Calculated properties

| compound | space group | functional | avg. NN distance at the Y site (6 neighbors) [Å] |
|---|---|---|---|
| Al2InYN4 | C2/m, No. 12 | DFT (r2SCAN) | 2.351 |